First-principles data

compound; symmetry; theory; total magnetic moment per atom [Bohr magnetons per atom]
orthorhombic Au4In3Sn; Pmm2; DFT-r2SCAN; 0.00
orthorhombic NaReO4; Cmcm; DFT-HSE06; 0.00
K2NaInBi2; Pmc21; r2SCAN+rVV10; 0.00
orthorhombic LiCaSb; Pnma; r2SCAN+rVV10; 0.00